Calculated properties

At the r2SCAN with HSE06 band edges level, Sb on Ba's site in BaSbO2Cl in Cmcm (in the growth that favours it most) (remark: further charges may be stable) shows a formation energy (charge +1, Fermi level at VBM) of -1.12 eV and a formation energy (charge 0, Fermi level at VBM) of 1.82 eV.